First-principles data

Ba₂WPN₅ [P2₁/m, monoclinic] by r²SCAN → density 5.61 g/cm³, energy above competing phases 23 meV/atom, cohesive energy 5.36 eV/atom
CuMgFeRuO₆ [P1, triclinic] by r²SCAN → density 5.50 g/cm³, energy above competing phases 57 meV/atom, cohesive energy 4.87 eV/atom
Bi₂ZnFeTe₅ [Pm, monoclinic] by r²SCAN+rVV10 → density 6.88 g/cm³, energy above competing phases 38 meV/atom, cohesive energy 2.94 eV/atom
NiMnS2 [R3m] by r²SCAN+rVV10 → density 4.65 g/cm³, energy above competing phases 115 meV/atom, cohesive energy 4.32 eV/atom, states at Fermi level 0.29 per eV per atom